Simulation summary

Compound	Space group	System	Functional	Remark	Result
amorphous In-Ga-Zn-O (In:Ga:Zn = 1:3:6)	-	O atom (bonded to 2 Ga and 2 Zn; 3.73 Å from the defect) at an O vacancy (charge 0; the missing O was bonded to 1 In, 1 Ga and 2 Zn; nearest metals Zn at 1.6 Å, Zn at 1.7 Å, In at 2.2 Å, Ga at 2.4 Å and Zn at 2.8 Å)	DFT (r2SCAN)	not checked against measurements; a learned potential made the glass; with the core hole its sign may differ	initial-state O 1s binding energy relative to the average for oxygen in the defect-free film 0.31 eV; ΔEB(O 1s, initial state) with respect to the same site in the defect-free cell -0.18 eV
(CH3)3CNH2 adsorbed on Al-terminated Al3Ta(110) precovered with 17.2 Al per nm²	-	1.4 nm² cell	optB88-vdW//rev-vdW-DF2	the same calculation in rev-vdW-DF2 missed its lab check on clean surfaces	adsorption energy E_ads (negative = bound) -1.07 eV; adsorption energy penalty vs. the clean surface (positive = weaker binding) 0.16 eV
NiSi	Pnma	randomly placed Ga atoms on Si sites, 12.0 per 100 lattice sites, or 24% of the Si sites	r2SCAN on PBEsol geometries	a cell changed shape, which a film might not allow	approximate Ni share of the projected DOS at the Fermi level 80 %; approximate Si share of the projected DOS at the Fermi level 13 %; approximate Ga share of the projected DOS at the Fermi level 7 %
ZnSe	-	point defect Rh_Zn	r2SCAN with HSE06 band edges	-	zero-phonon transition energy for electron capture by the q = +1 defect 1.90 eV; Franck–Condon shift for electron capture at charge +1 0.20 eV; mean phonon energy Eph for capture of an electron by the +1 charge state 24 meV; HR factor S, lower limit (e⁻ capture, charge state +1) 8.5; classical energy barrier to non-radiative electron capture by the defect in charge state +1 3.63 eV; spectral width of the emission at T = 300 K (e⁻ capture, initial q = +1) 0.25 eV
γ-InSe (R3m) with Si on 2% of the In sites (3.4×10²⁰ cm⁻³)	-	bulk layered crystal, periodic array of neutral dopants, site beside 3 Se and 1 In (in its layer's lower half, along z), at the undoped r2SCAN+rVV10 lattice, site symmetry 3m, no spin-orbit coupling	LAK on r2SCAN+rVV10 geometries	not checked against measurements; another form is close in energy, and other methods may prefer it	ΔEV on doping (host-core aligned) -0.033 eV; spectral weight retained by the valence band edge 98 %; fraction of the valence band edge state on silicon 0.2 %; dopant-induced CB edge shift (host-core reference) -0.066 eV; unfolded spectral weight of the conduction band minimum 97 %; Si-projected weight of the conduction-band edge 1.6 %
substitutional nitrogen (N_O) near the interface in an amorphous Al2O3-on-InGaZn4O7 stack, both layers amorphous	-	0.0 Å into the amorphous Al2O3 from interface 1, at a site bonded to 2 Al + 2 Zn	hybrid DFT (HSE06)	one site in one model; a metastable level; includes a wider rearrangement of the stack; this method missed its lab check	thermodynamic transition level ε(+2/-1) relative to the valence band maximum of amorphous InGaZn4O7 1.61 eV
GaN	P63mc, No. 186	Co substituting for Ga at a mixed (a+c) threading dislocation, Burgers vector 1/3⟨11-23⟩, line along [0001], glide plane (1-100), lowest core structure found, one defect per 10.4 Å of line	DFT (r2SCAN)	an electronic state is unsure	shortest interatomic distance to Co at the core in charge state 0 1.78 Å; Löwdin Q(Co), core site, charge state 0 1.20 e; Hirshfeld magnetic moment of Co at the dislocation core in charge state 0 1.73 Bohr magnetons; distance from the dislocation core center to the most stable site, q = 0 4.6 Å; percentage excess in Voronoi volume, in the pristine core, at its preferred site in charge state 0 8.5 %
clean InAs(110)	-	neutral Mg atom on In's site, 1.57 nm² cell	r2SCAN+rVV10	-	QTAIM charge of the Mg atom in the top atomic layer 1.55 e; Bader charge of Mg in the second atomic layer 1.58 e; net atomic charge of Mg from Bader analysis, third layer 1.59 e; QTAIM charge of the Mg atom in the fourth atomic layer 1.59 e; q_Bader(Mg), sixth atomic layer 1.59 e
ordered Hf0.5Zr0.5O2	Pc, No. 7	(Ga_Hf + Ti_Hf) complex, polar orthorhombic phase, Hf and Zr in alternate (001) planes, charge -1, atom: O with 1 Ti at 1.80 Å, 1 Zr at 2.19 Å and 1 Ga at 2.35 Å, 1.8 Å from the defect	r2SCAN ΔSCF	such values missed their lab check	oxygen 1s core-electron binding energy minus its value at the same site in the defect-free lattice -0.30 eV; O 1s BE shift referenced to the mean over O sites in the pristine host -0.52 eV; initial-state contribution to the O 1s core-level shift relative to the same site in the perfect crystal 0.12 eV; final-state term of the O 1s CLS (referenced to the equivalent site in the defect-free bulk) -0.42 eV
reaction of PtClF(CO)2 with HF to form PtF2(CO)2 and HCl in the gas phase	-	-	CCSD(T)//ωB97X-D3(BJ)	the same calculation in ωB97M-V missed its lab check on activation energies; its basis overbinds saddles with such heavy atoms, so the barrier is probably too low	H(TS) − H(separated reactants) at 298 K on the singlet (S = 0) surface 90.3 kJ/mol
amorphous In-Zn oxide (In:Zn = 5:1)	-	O atom (bonded to 2 In and 1 Zn; 2.96 Å from the defect) at interstitial H (charge -1; as H on metal; nearest metals In at 1.8 Å, Zn at 1.9 Å, In at 2.8 Å, Zn at 2.9 Å and In at 2.9 Å)	HSE06 on r2SCAN geometries	such values missed their lab check; a learned potential made the glass; usually not the lowest form at this charge	¹⁷O NMR quadrupolar coupling parameter C_Q 5.07 MHz
near-interface Si dangling bond with three O back-bonds at SiO2/Si(110)	-	4.3 Å into the amorphous SiO2 from interface 2, total charge 0, reaction: Si• + H2O → Si-OH + H	DFT (r2SCAN)	one path at one site in one model; an end point may not be fully relaxed; more than one step, with one saddle converged; the path dips below its end; not checked against measurements	Ea,rev 0.61 eV
O-covered Mo(110) (0.50 ML, threefold sites, 2×1)	-	C atom (in C4H10N; bonded to 2 H, N and C; one of 2 alike) of reacted Hf(NEt2)4 (split into C12H30HfN3 (on O) and C4H10N (on Mo)), coverage 0.55 per nm²	r2SCAN ΔSCF on r2SCAN+rVV10 geometries	not checked against measurements; other products may be lower	core-level C 1s binding-energy shift (relative to C bonded to 2 H, N and C in gaseous Hf(NEt2)4, a mean over 8 such atoms, after adding the adsorbate-free surface's work function) -0.43 eV; initial-state part of the C 1s shift (relative to C bonded to 2 H, N and C in gaseous Hf(NEt2)4, a mean over 8 such atoms, after adding the adsorbate-free surface's work function) 1.40 eV; final-state (screening) part of the C 1s shift (relative to C bonded to 2 H, N and C in gaseous Hf(NEt2)4, a mean over 8 such atoms, after adding the adsorbate-free surface's work function) -1.83 eV
amorphous In-Ga-Zn-O (In:Ga:Zn = 3:2:1)	-	O atom (bonded to 3 In and 1 Zn; 3.46 Å from the defect) at an O vacancy with one H 2.8 Å away (charge -1; as H on metal; the missing O was bonded to 4 In; the metals nearest to the vacant site are In at 1.7 Å, In at 2.0 Å, In at 2.2 Å, In at 2.4 Å and Ga at 3.4 Å)	HSE06 on r2SCAN geometries	such values missed their lab check; a learned potential made the glass; it may ionize in a larger cell; metals trap two of the electrons, and in HSE06 such forms are almost never as stable as charge +1	¹⁷O NMR quadrupolar coupling parameter C_Q -0.38 MHz
interstitial Sr atom in a-SiC:H with 42% H	-	mean over cells' lowest sites	PBEsol on r2SCAN geometries	not checked against measurements; the glass is a bond-switching model; a charge between them is left out, as it didn't stay on the guest	ε(0/+2) − Ev 0.92 eV
α-quartz SiO2	P3221	Mg on Si's site next to interstitial Li, charge 0, spin 1/2, about C1 symmetry, nucleus: Mg with 4 O at 1.83 to 1.99 Å and 1 Li at 2.60 Å, part of the defect, 1.99 Å from the atom with the most spin	r2SCAN on HSE06 geometries	the isotropic part lacks core polarization	isotropic HFCC of magnesium-25 2.88 MHz; ²⁵Mg axial hyperfine parameter b (A∥ = a + 2b) -0.21 MHz
anatase TiO2 with 4 V for Ti and 1 Ti vacancy in 12 formula units	-	lowest arrangement found, stress-free, space group P1, the ideal anatase cell's axes a ≤ b	DFT (PBEsol)	the same calculation in r2SCAN+rVV10 missed its lab check; the cell is polar, so this may be a frozen ferroelectric's response	a-axis soft-mode frequency 67 cm⁻¹; polar soft-mode frequency ωSM along b 235 cm⁻¹; frequency of the soft mode polarized along c 338 cm⁻¹; fractional soft-mode contribution to ε_ion along a 0.39; soft-mode fraction of the ionic dielectric constant along b 0.09; c-axis soft-mode contribution normalized to the c-axis ionic dielectric constant 0.10
adsorbed CN on CoAl(110) (mixed Al/Co termination, AlCl precoverage 6.6 nm⁻²)	-	0.91 nm² cell	rev-vdW-DF2	an adsorbed state may be short-lived	net adsorbate charge (Bader partitioning of the electron density) -0.97 e; ΔΦ_ads 0.08 eV; top harmonic vibrational frequency of the adsorbed species 1834 cm⁻¹
AuSn	P63/mmc, No. 194	NiAs-type structure, in shear on (0001) along [2-1-10], other stresses relaxed	DFT (r2SCAN)	past the first instability in r2SCAN	strain normal to the shear plane at 17.5% shear strain 1.6 %; strain normal to the shear plane at 21% shear strain 2.8 %; strain normal to the shear plane at 22.4% shear strain 3.4 %; strain normal to the shear plane at 24.5% shear strain 4.7 %; strain normal to the shear plane at 28% shear strain 10.8 %
C	Fd-3m, No. 227	point defect Ca_C, charge +2, 2 unpaired electrons, no free-carrier scattering, 1e20 defects/cm³	HSE06 (partly with r2SCAN force constants) + T-matrix and Boltzmann transport	the same calculation in r2SCAN missed its lab check on dopants that give free carriers; leaves out scattering by the defect's spin or reorientation; rough, as its spin state depends on the k-points	average phonon-defect scattering rate at 4 THz due to force-constant changes only 6.2 ns⁻¹; average phonon-defect scattering rate at 6 THz due to force-constant changes only 260 ns⁻¹; average phonon-defect scattering rate at 8 THz due to force-constant changes only 470 ns⁻¹; average phonon-defect scattering rate at 12 THz due to force-constant changes only 83 ns⁻¹; average phonon-defect scattering rate at 16 THz due to force-constant changes only 170 ns⁻¹; average phonon-defect scattering rate at 24 THz due to force-constant changes only 140 ns⁻¹
a single Co adatom at a close-packed step of V(110)	-	-	transition-state theory on r2SCAN+rVV10 with PBEsol's prefactor	this method missed its lab check on barriers; the adatom is metastable, as it's lower once it enters or rearranges the surface; functionals disagree on its spin	step-edge diffusion hop rate per path along the lower side of the step at 25 °C 4.2e+07 s⁻¹; step-edge diffusion hop rate per path along the lower side of the step at 100 °C 3.9e+08 s⁻¹; step-edge diffusion hop rate per path along the lower side of the step at 250 °C 4.9e+09 s⁻¹; step-edge diffusion hop rate per path along the lower side of the step at 400 °C 2e+10 s⁻¹
am-HfO2 with a surface OH concentration of 6.7 per nm²	-	O atom (in CH4AlO; bonded to H and Al, and to Hf of the surface; accepting an H bond from O, donating an H bond to O) of the adsorbed product of the step O-AlMe2* + H2O → O-AlMe(OH)* + CH4 (earlier: AlMe3 monomer binds at O-H and loses Me as CH4), coverage 0.84 per nm²	HSE06 ΔSCF on r2SCAN+rVV10 geometries	its lab check passed, but had no case like this; one small patch, and a learned potential made the glass; the product may have lower forms	O 1s BE (vs. E_vac of the adsorbate-free surface, one-point calibration to experiment) 536.48 eV; binding energy offset of the oxygen 1s photoemission peak from the substrate's own peak 2.13 eV
amorphous Ga-Zn oxide (Ga:Zn = 5:1)	-	O atom (bonded to 2 Ga and 1 Zn; to 3 Ga and 1 Zn without the defect; 3.11 Å from the defect) at an O vacancy holding one H (charge +1; as H on metal; the missing O was bonded to 3 Ga; nearest metals Ga at 1.8 Å, Ga at 2.3 Å, Ga at 3.1 Å, Zn at 3.1 Å and Ga at 3.5 Å)	LAK on r2SCAN geometries	such values missed their lab check; a learned potential made the glass	¹⁷O NMR quadrupolar coupling parameter C_Q 5.74 MHz
hexagonal La2O3	P-3m1	Hf on La's site, net spin 1 μB at charge 0 and 0 μB at charge -1, in a metastable form at charge 0	DD-r2SCAN	one charge is never the lowest (negative U)	ε(-1/0) − Ev 5.39 eV; Ec − ε(-1/0) 0.64 eV